Simulation summary

r²SCAN predicts that ScTaPb4 (space group F222, #22) (remark: doubtful: it includes the strain energy of another functional's geometry) has a formation energy per atom of 0.15 eV per atom. MACE-MPA-0+D3(BJ) (machine-learned potential) predicts that In2SeS (space group R3m, #160) (remark: doubtful: the cell and its end members may not have kept one structure) has an alloy formation enthalpy from the R3m parent compounds InSe and InS of 13.55 meV/atom. LDA predicts that the (11-20) face of NaSbTe2 (space group R-3m, #166) (d_slab = 8.7 Å) (remark: doubtful: it includes the strain energy of another functional's geometry) has a γ_surf of 0.40 J/m^2. LDA gives GaAlN2 (space group P3m1, #156) a calculated width of the largest electronic gap close to EF of 2.544 eV and a calculated E_gap (HOMO-LUMO) of 2.544 eV. HSE06 predicts that a 2D form of GeSb2Se4 (space group R3m, #160) (1-layer-thick film) (remark: doubtful) has an ionization potential (IP) of 5.82 eV. PBE predicts that the (001) face of orthorhombic CoTe2 (d_slab = 9.8 Å) has a work function Φ of 4.68 eV. LDA predicts that a P_S center (site 1 of 3) in Zn4S3Se (space group P3m1, #156) (1 in every 12 substituted) has a unit-cell parameter a of 3.780 Å, a c-axis length of 12.55 Å, an average bond length at the dopant site (4 nearest neighbors) of 2.275 Å and a per-atom volume change ΔV/V0 of -0.046 %. LDA predicts that the (10-10) face of AlN (d_slab = 16.2 Å) has a γ_surf of 2.49 J/m^2. PBEsol gives TaSTe (space group I-4m2, #119) a unit-cell parameter a of 7.224 Å, a c-axis length of 10.89 Å, a density of 7.960 g/cm3, a mean nearest-neighbour (NN) spacing of 2.564 Å and a smallest interatomic separation of 2.408 Å. r²SCAN predicts that Na3BS3 (space group C2/c, #15) has a reciprocal of the direction-averaged inverse hole effective mass of 1.881 m_0. revPBE predicts that Zn substituting for Ga (6-fold site) in α-Ga4GeO8 (space group C2/m) (1 in 8) (remark: doubtful: it includes the strain energy of another functional's geometry) has a ΔE_sub of 2.58 eV. r²SCAN predicts that a Te_Sb center in CuAu-ordered Ga2AsSb (space group P-4m2, #115) (1 in every 8 substituted) (remark: doubtful) has a ΔE_sub of 0.36 eV. r2SCAN+rVV10 predicts that the (0001) face of α-Ga2O3 (space group R-3c, #167) (d_slab = 4.5 Å) has an ionization potential (IP) of 6.33 eV. r²SCAN gives Ga3Al2AsSb4 (space group Imm2, #44) a unit-cell parameter a of 4.293 Å, a unit-cell parameter b of 4.298 Å, a c-axis length of 30.11 Å, a density of 4.933 g/cm3, a mean nearest-neighbour (NN) spacing of 2.609 Å and a smallest interatomic separation of 2.521 Å. PBE gives ZrIn2N3 (space group Immm, #71) (remark: doubtful: the cell and its end members may not have kept one structure) an alloy formation enthalpy from the Fm-3m parent compounds ZrN and InN of 180.5 meV/atom. PBE predicts that the (0001) face of hexagonal LaCl3 (d_slab = 4.4 Å) has an electron affinity χ of 3.70 eV. PBEsol gives Ta8BC3 (space group P422) a formation energy per atom of -0.29 eV per atom. TPSS predicts that a Sb_Sn center in ζ′-Au5Sn (1 in every 4 substituted) (remark: doubtful: it includes the strain energy of another functional's geometry) has a ΔE_sub of 0.46 eV. HSE06@PBE predicts that the (0001) face of alpha-quartz BeF2 (d_slab = 8.8 Å) has a calculated energy band gap of 9.44 eV. vdW-DF2 predicts that an In_Si center (site 3 of 3) in Ge7Si3 (space group Cm, #8) (1 in every 9 substituted) (remark: doubtful: it includes the strain energy of another functional's geometry) has a ΔE_sub of 0.55 eV. r²SCAN predicts that a neutral Va_Si center in 2H-SiC (space group P6_3mc, #186) (48-site supercell) has a net spin magnetisation per cell of 2 μB and a maximum spin magnetic moment on a single atom of 0.259 μB. r²SCAN predicts that a neutral Mo_W center in a sheet of WMoS4 (36-site supercell) has an ionization potential (IP) of 6.03 eV. PBEsol gives the (001) surface of LiScTe4 (space group P21/c) (10.4 Å film) an ionization potential (IP) of 4.96 eV. PBEsol gives a neutral N_Ga center in InGaAl2N4 (space group Cm, #8) (32-site supercell) a calculated width of the largest electronic gap close to EF of 0.611 eV and a calculated E_gap (HOMO-LUMO) of 0.611 eV. PBE predicts that a Sc_Ti center in hexagonal ZnTiO3 (1 in every 8 substituted) has a unit-cell parameter a of 5.148 Å, a c-axis length of 14.05 Å, an average bond length at the dopant site (6 nearest neighbors) of 2.114 Å and a per-atom volume change ΔV/V0 of 0.927 %. LDA gives SrCl2 (space group P-62m, #189) (remark: doubtful: it includes the strain energy of another functional's geometry) a formation energy per atom of -2.75 eV per atom. In the lab, SrCl2 (cubic, Fm-3m) shows a formation enthalpy of -828.9 kJ/mol (298 K). PBEsol predicts that the (11-20) face of TiCrSe2 (space group P-3m1, #164) (d_slab = 7.1 Å) has a DOS at EF of 0.530 states/eV per atom, a spin polarization ratio near the Fermi energy of -16.39 % and a maximum spin magnetic moment on a single atom of 3.313 μB. PET-MAD-S 1.6 (machine-learned potential) gives Mg4CuAu3Sn4 (space group P-43m, #215) a G_Hill of 35.01 GPa, a modulus of elasticity (Hill average) of 90.06 GPa, a maximum phonon frequency at Γ (simulation cell) of 248.8 cm^-1, an alloy formation enthalpy from the F-43m parent compounds MgCuSn and MgAuSn of 1.412 meV/atom, a Poisson's ratio (Hill) of 0.286 and a longitudinal wave velocity of the polycrystalline aggregate of 3.859 km/s. PBE+D3(BJ) predicts that a P_Se center in BaCu2Se2 (space group I4/mmm, #139) (1 in every 10 substituted) has a calculated E_gap (HOMO-LUMO) of 0.000 eV. r2SCAN+rVV10 gives a 2D form of Hf3ZrS4Se4 (space group P3m1, #156) (2L) (remark: doubtful) an electron affinity χ of 5.09 eV. HSE06@PBE predicts that a 2D form of Mo2Te3S (space group Cm, #8) (3L) has a calculated lowest direct bandgap of 0.818 eV. r²SCAN predicts that a Bi_Pb center in tetragonal PbTiO3 (space group P4mm, #99) (doped with 25% bismuth) has a calculated width of the largest electronic gap close to EF of 2.385 eV and a calculated E_gap (HOMO-LUMO) of 0.000 eV.